{"formula": "gas-phase ion-pair formation e⁻ + ZrEt → Zr⁺ + C2H5⁻ + e⁻", "xc": "r2SCAN-D4//ωB97X-D3(BJ)", "remark": "not checked against measurements; a ground state's spin is unsure; an atom's spin-orbit lowering may be too small", "thermodynamic energy threshold E_thr at 0 K [eV]": 9.18}
{"formula": "F-43m InAs containing 2.8×10²⁰ cm⁻³ of Se_As defects (1.56% of As sites)", "case": "periodic doping with neutral atoms, cell held at the pristine r2SCAN+rVV10 size and shape", "xc": "r2SCAN meta-GGA", "remark": "the same calculation in HSE06 missed its lab check", "SOC-induced change in the optical effective mass (undoped host, rigid-band approximation, same electron concentration) [%]": 0.0}
{"formula": "MoOCl* → MoCl* + O* on the Si-terminated Mo₅Si₃(110) surface", "xc": "r2SCAN+rVV10//rev-vdW-DF2", "remark": "the same calculation in rev-vdW-DF2 missed its lab check; the saddle has no imaginary mode on a rigid slab", "intrinsic activation energy of the surface step, from the adsorbed reactant [eV]": 0.22}
{"formula": "non-crystalline Ga-Zn oxide of metal composition Ga:Zn = 2:1", "case": "O atom (bonded to 3 Ga; to 2 Ga and 1 Zn without the defect; 3.40 Å from the defect) at an O vacancy holding one H (charge -1; as H on metal; the missing O was bonded to 2 Ga and 1 Zn; nearest metals Ga at 1.3 Å, Ga at 2.0 Å, Zn at 2.1 Å, Ga at 3.1 Å and Ga at 3.3 Å)", "xc": "HSE06 on r2SCAN geometries", "remark": "such values missed their lab check; a learned potential made the glass; metals trap two of the electrons, and in HSE06 such forms are almost never as stable as charge +1; the sign means little, as η is near 1", "¹⁷O NMR quadrupolar coupling parameter C_Q [MHz]": 4.34}
{"formula": "H abstraction from adsorbed BH₂OC(CH₃)(CHC(CH₃)(O)), giving BHOC(CH₃)(CHC(CH₃)(O))* + H*, on Mo(111)", "xc": "harmonic transition-state theory on RPBE//rev-vdW-DF2", "base-10 logarithm of the forward reaction rate constant in s⁻¹ at 200 °C": 13.0, "base-10 logarithm of the forward reaction rate constant in s⁻¹ at 300 °C": 13.1, "base-10 logarithm of the forward reaction rate constant in s⁻¹ at 400 °C": 13.1, "log10 of the reverse rate constant in s⁻¹ at 300 °C, per site at unit coverages": 8.2, "base-10 logarithm of the reactive sticking coefficient at 300 °C": 0.0}
{"formula": "additional Sb atom in F-doped silica glass (SiOF) with 7% F", "case": "charge state q = +1, lowest-energy site per supercell, averaged over supercells", "xc": "r2SCAN meta-GGA", "remark": "this method missed its lab check; the glass is a bond-switching model", "nearest-neighbor distance of Sb [Å]": 2.32}
{"formula": "amorphous InGaZnO₄ cooled from the melt at 270 K/ps", "case": "O atom (bonded to 2 Ga and 2 Zn; 3.07 Å from the defect) at an O vacancy holding two H (charge 0; as two H on metals; the missing O was bonded to 3 Zn; nearest metals Zn at 1.6 Å, Zn at 2.1 Å, Zn at 2.3 Å, Zn at 3.1 Å and In at 3.7 Å)", "xc": "HSE06 on r2SCAN geometries", "remark": "such values missed their lab check; a learned potential made the glass", "¹⁷O NMR quadrupolar coupling parameter C_Q [MHz]": 3.73}
{"formula": "N_O near the a-Al₂O₃/a-InGaZnO₄ interface", "case": "distance from interface 1 into the amorphous InGaZnO₄: 2.5 Å", "xc": "HISS", "remark": "one site in one model; includes a wider rearrangement of the stack; the same calculation in HSE06 missed its lab check", "+1/-1 CTL referenced to the VBM of amorphous InGaZnO₄ [eV]": 2.46}
{"formula": "amorphous SiO₂ slab terminated with OH at an areal density of 4.1 nm⁻²", "case": "etch step (*O)2Si(OH)2 + H2O(g) + NH3(g) → (*O)Si(OH)3 + *OH + NH3(g) (H2O breaking the Si-O back bond, with NH3 as the proton's relay; once the site has reacted with 1 H2O), at the Si atom initially coordinated to four O atoms at 1.61, 1.63, 1.63 and 1.63 Å, breaking the 1.63 Å bond, 1.45 nm² supercell", "xc": "r2SCAN+rVV10", "remark": "this method missed its lab check on barriers; a higher saddle may lie on the way; one patch of a glass that a learned potential made; one site of one small amorphous model; the surface is metastable, as it has a lower form", "forward barrier from the adsorbed state [eV]": 1.11, "transition-state energy relative to the separated reactants [eV]": -0.53, "backward barrier from a reaction intermediate [eV]": 0.52, "ΔE_overall (maximum of later-state minus earlier-state energy, incl. desorption) [eV]": 1.38}
{"formula": "Ga1 Pd2 Sc1", "sg": "Fm-3m, cubic", "case": "r²SCAN geometry", "xc": "r2SCAN meta-GGA", "remark": "the lattice has imaginary phonons at 295 K in one or more functionals", "areal ballistic conductance for transport normal to the (001) plane [×10¹⁵ S/m²]": 0.717, "areal ballistic conductance for transport normal to the (110) plane [×10¹⁵ S/m²]": 0.791, "areal ballistic conductance for transport normal to the (111) plane [×10¹⁵ S/m²]": 0.844}
{"formula": "a-In–Ga–Zn–O with cation ratio In:Ga:Zn = 1:1:4", "case": "Zn atom (bonded to 4 O at 1.93 to 2.12 Å), quenched, defect-free, sample ID 2", "xc": "LAK on r2SCAN geometries", "remark": "such values missed their lab check; a learned potential made the glass; the sign means little, as η is near 1", "⁶⁷Zn quadrupole coupling constant (C_Q) [MHz]": 19.6}
{"formula": "O atom loss from gaseous MoO(OH) to form Mo(OH)", "xc": "ωB97M-V//ωB97X-D3(BJ)", "remark": "not checked against measurements", "0 K bond dissociation energy [eV]": 6.50}
{"formula": "substrate-free HfO₂ film with a thickness of 3 cation layers, cut parallel to the (001) plane of the polar Pca21 crystal", "case": "polar axis ∥ c, H₂O adsorbed on both sides (2 per side per 26 Å² cell), the positive side losing 1 H⁺ per cell to the negative side", "xc": "one-shot HSE06 on r2SCAN+rVV10 orbitals and geometries", "remark": "not checked against measurements", "surface energy (mean of both faces, relative to the crystal and free H2O at 0 K) [J/m2]": -0.10, "energy measured from the monoclinic (P21/c) bulk and a reservoir of free H₂O at 0 K [meV per cation]": 19.7, "parent bulk phase energy with the monoclinic (P21/c) bulk set to zero [meV per cation]": 71.9, "reaction energy per cell of the bare film taking up H₂O (negative when exothermic) [eV]": -7.758}
{"formula": "adatom of Se on free-standing monolayer WSe2 (2H) under 2% biaxial compression", "xc": "HSE06 hybrid DFT", "lowest-energy charge state for a mid-gap Fermi level [e]": 0.00, "unique stable charge state [e]": 0.00}
{"formula": "interstitial fluorine just below the Al/Sc-terminated (111) surface of Al₃Sc", "case": "fluorine overlayer of 4.6 atoms/nm² (4 per cell), most loosely bound atom at its most stable interstitial site within a depth of 2.15 Å, others left adsorbed", "xc": "rev-vdW-DF2", "remark": "this method missed its lab check on pure metals; metastable, as a structure with another adatom moved lies lower", "energy relative to adsorbed F [eV]": 1.27}
{"formula": "one N atom replacing one O atom in amorphous In-Ga-Zn oxide (In:Ga:Zn atomic ratio 2:2:1)", "case": "threefold O site in the pristine host, with Ga at 1.89 Å and In at 2.08 and 2.09 Å", "xc": "HISS", "remark": "a learned potential made the glass; not checked against measurements, and a related check on crystals missed; a single hole may be bound too weakly; one site in one model", "(1+/0) thermodynamic transition level below the conduction band edge [eV]": 0.48, "(0/1−) thermodynamic transition level below the conduction band edge [eV]": 1.36, "(1+/0) thermodynamic transition level above the valence band edge [eV]": 3.03, "(0/1−) thermodynamic transition level above the valence band edge [eV]": 2.14}
{"formula": "single Ru atom on freestanding monolayer 1H-MoSe₂ with a V_Mo defect", "case": "landing site, 80 atoms in the sheet supercell", "xc": "r2SCAN+rVV10", "E_HOMO vs. vacuum level on the side with the atom [eV]": -4.84, "LUMO level, with the atom-side vacuum level as zero [eV]": -4.26}
{"formula": "vapor-phase exchange reaction of InCl₃ with SiH₃N(CH₃)₂ yielding In(N(CH₃)₂)Cl₂ and SiH₃Cl", "xc": "ωB97X-D3(BJ)", "reaction entropy ΔSr (298 K, 1 bar) [J/(mol K)]": -5.7, "zero-point energy correction to the reaction enthalpy [kJ/mol]": -1.4}
{"formula": "the gas-phase reaction V(OMe)4 + H2O → V(OH)(OMe)3 + MeOH", "xc": "ωB97M-V//PBE0-D3(BJ)", "remark": "not checked against measurements", "molar enthalpy of reaction, Δ_rH_m, at 298 K [kJ/mol]": 10.6, "reaction Gibbs energy, ΔrG, at T = 298 K and p = 1 bar [kJ/mol]": 5, "reaction Gibbs energy, ΔrG, at T = 500 K and p = 1 bar [kJ/mol]": -1, "reaction Gibbs energy, ΔrG, at T = 700 K and p = 1 bar [kJ/mol]": -7}
{"formula": "bare Ge(100), with buckled dimers (p(2×2))", "case": "etch step (*Ge)2(*GeF)GeF → the surface without it + GeF2(g) (GeF2 leaving, with its neighbour's F; once the site has reacted with 1 F2), 1.28 nm² cell", "xc": "RPBE//r2SCAN+rVV10", "remark": "not checked against measurements; for the first to leave a perfect terrace; it's only for a move to another site", "ΔE_rxn (to adsorbed products) [eV]": 1.53}
{"formula": "polar orthorhombic (Pca21) ZrO2 with N on 3.12% of the anion sites and F on 3.12% of the anion sites", "case": "zero external stress, Zr₃₂O₆₀N₂F₂ periodic cell, one domain, index 1 for the long axis and 3 for the polar axis, pointing along P relative to fluorite", "xc": "r2SCAN+rVV10", "remark": "not checked against measurements", "e33 piezoelectric coefficient [C/m2]": -1.34, "e31 piezoelectric coefficient [C/m2]": -1.53, "e32 piezoelectric coefficient [C/m2]": -1.73, "e15 piezoelectric coefficient [C/m2]": -0.26, "e24 piezoelectric coefficient [C/m2]": 0.66}
{"formula": "second intermediate in the cleavage of the Si–O bond of the SiO₂ cluster model Si(OSiH₃)₂(OH)-OSiH₃ by H₂F₃⁻ in aqueous solution", "case": "3 further explicit waters, etchant at 1 mol/L, associative path; at this point: adduct", "xc": "ωB97M-V/SMD//B3LYP-D4", "Si-O Wiberg bond order (bond to the leaving group)": 0.38, "net atomic charge of the silicon centre from intrinsic atomic orbitals [e]": 1.91, "IAO-derived partial atomic charge on the O being displaced [e]": -0.86, "Si–F Wiberg index for the newly created bond": 0.50}
{"formula": "gas-phase ion-pair dissociation e⁻ + HfBr₃ → HfBr₂⁺ + Br⁻ + e⁻", "xc": "B2GP-PLYP-D3(BJ)//ωB97X-D3(BJ)", "remark": "not checked against measurements", "thermodynamic energy threshold E_thr at 0 K [eV]": 8.65}
{"formula": "H interstitial in an amorphous In-Ga mixed oxide (In:Ga = 3:1 by moles of metal)", "case": "q = -1, O–H group with O–In = 2.23, 2.24, 2.35 Å and H···O = 1.47 Å to the next O", "xc": "r2SCAN meta-GGA", "remark": "a learned potential made the glass; this method's wavenumbers just missed their lab check", "calculated harmonic O-H stretch frequency [1/cm]": 2466, "O-H bond length [Å]": 1.027, "Bader charge on H [e]": 0.61}